rearranged form of amorphous Si3N4 with NH2 and NH, one impact of a neutral 25 eV He atom, incident along the normal, aimed at a point 0.1 Å from the highest Si atom, on a line that passes 0.60 Å from H 0.7 Å above the top and 0.66 Å from N at the top, slab at 0 K, depths below the host's highest atom, negative above it / r2SCAN molecular dynamics (remark: one trajectory, not a mean; a learned potential made the glass) / kinetic energy of the projectile (at 0.4 fs): 25.00 eV / kinetic energy of the projectile (at 2.2 fs): 24.97 eV / kinetic energy of the projectile (at 4.1 fs): 24.68 eV / kinetic energy of the projectile (at 6 fs): 22.10 eV / kinetic energy of the projectile (at 8.2 fs): 12.33 eV / kinetic energy of the projectile (at 8.8 fs): 10.85 eV
amorphous SiO2 with 2.1 OSiMe3/nm² and 2.1 OH/nm², one impact of a neutral 50 eV Ar atom, incident along the normal, aimed at a point 0.1 Å from the highest Si atom, on a line that passes 1.55 Å from H 1.8 Å above the top and 1.67 Å from H 1.9 Å above the top, slab at 0 K, depths below the host's highest atom, negative above it / r2SCAN molecular dynamics (remark: the total energy wasn't well conserved; one trajectory, not a mean; a learned potential made the glass) / kinetic energy of the projectile (at 0.8 fs): 50.00 eV / kinetic energy of the projectile (at 5 fs): 49.85 eV / kinetic energy of the projectile (at 9.2 fs): 48.94 eV / kinetic energy of the projectile (at 13.4 fs): 45.85 eV / kinetic energy of the projectile (at 17.8 fs): 38.31 eV / kinetic energy of the projectile (at 23.5 fs): 9.38 eV
substrate-free single-layer h-BN, one impact of a neutral 25 eV H atom, incident along the normal, aimed at a point 0.1 Å from the highest B atom, on a line that passes 0.10 Å from B at the top and 1.38 Å from N at the top, slab at 0 K, depths below the host's highest atom, negative above it / r2SCAN molecular dynamics (remark: one trajectory, not a mean) / kinetic energy of the projectile (at 0.1 fs): 25.04 eV / kinetic energy of the projectile (at 1 fs): 25.01 eV / kinetic energy of the projectile (at 2 fs): 24.75 eV / kinetic energy of the projectile (at 2.9 fs): 22.01 eV / kinetic energy of the projectile (at 3.8 fs): 0.68 eV / kinetic energy of the projectile (at 4.6 fs): 14.45 eV
one-layer-thick 2D WS2, one impact of a neutral 15 eV Ar atom, incident along the normal, aimed at a point 0.1 Å from the middle of the widest gap between the top atoms, on a line that passes 1.73 Å from S at the top and 1.87 Å from S at the top, slab at 0 K, depths below the host's highest atom, negative above it / r2SCAN molecular dynamics (remark: one trajectory, not a mean) / kinetic energy of the projectile (at 1.3 fs): 15.02 eV / kinetic energy of the projectile (at 8.9 fs): 14.86 eV / kinetic energy of the projectile (at 16.7 fs): 13.85 eV / kinetic energy of the projectile (at 25 fs): 10.25 eV / kinetic energy of the projectile (at 33.3 fs): 4.85 eV / kinetic energy of the projectile (at 39.1 fs): 2.02 eV
adsorbate-free buckled-dimer Si(100)-p(2×2) surface, one impact of a neutral 25 eV Kr atom, incident along the normal, on a line that passes 1.79 Å from Si at the top and 0.84 Å from Si 1.4 Å below the top, slab at 0 K, depths below the host's highest atom, negative above it / r2SCAN molecular dynamics (remark: one trajectory, not a mean) / kinetic energy of the projectile (at 1.3 fs): 25.00 eV / kinetic energy of the projectile (at 9.8 fs): 24.90 eV / kinetic energy of the projectile (at 18.5 fs): 24.42 eV / kinetic energy of the projectile (at 27.2 fs): 23.05 eV / kinetic energy of the projectile (at 36.3 fs): 20.15 eV / kinetic energy of the projectile (at 46.3 fs): 15.70 eV
bare MgO(100), one impact of a neutral 25 eV Ar atom, incident along the normal, on a line that passes 1.09 Å from O at the top and 1.11 Å from Mg at the top, slab at 0 K, depths below the host's highest atom, negative above it / r2SCAN molecular dynamics (remark: the total energy wasn't well conserved; one trajectory, not a mean) / kinetic energy of the projectile (at 38.1 fs): 1.92 eV / kinetic energy of the projectile (at 79 fs): 0.04 eV / kinetic energy of the projectile (at 129.9 fs): 4.53 eV / kinetic energy of the projectile (at 154.5 fs): 6.81 eV / kinetic energy of the projectile (at 165.7 fs): 6.97 eV / kinetic energy of the projectile (at 188.1 fs): 6.95 eV
uncovered W(100) substrate, one impact of a neutral 25 eV He atom, incident along the normal, on a line that passes 1.63 Å from W at the top and 1.06 Å from W 1.5 Å below the top, slab at 0 K, depths below the host's highest atom, negative above it / r2SCAN molecular dynamics (remark: one trajectory, not a mean) / kinetic energy of the projectile (at 379.9 fs): 0.98 eV
uncovered Ru(0001) substrate, one impact of a neutral 25 eV Ar atom, incident along the normal, on a line that passes 1.49 Å from Ru at the top and 1.54 Å from Ru at the top, slab at 0 K, depths below the host's highest atom, negative above it / r2SCAN molecular dynamics (remark: one trajectory, not a mean) / kinetic energy of the projectile (at 36.4 fs): 2.62 eV / kinetic energy of the projectile (at 74.8 fs): 1.75 eV / kinetic energy of the projectile (at 95.2 fs): 2.54 eV / kinetic energy of the projectile (at 113.2 fs): 2.89 eV / kinetic energy of the projectile (at 147.4 fs): 3.02 eV / kinetic energy of the projectile (at 164.4 fs): 3.02 eV